Calculated properties

thermal ALD of Mo on Mo(110) from Mo(CH2CHCHCH2)3, then H2O (doses: 10 Pa for 2 s then 100 Pa for 10 s, with 5 s purges) was studied in a mean-field microkinetic model on rev-vdW-DF2 (worse than guessing on published processes) (remark: this model missed its lab check; the precursor already loosens a ligand as it lands; the model has no sink for the precursor's carbon, so any that stays limits growth; saturation is unsure, as dense layers rebuild the surface; no growth of Mo, with solid MoO2 favoured; that may be false, as this functional puts deposition too far uphill), where its net Mo growth per cycle (200 °C) equals 0.00 atoms/nm².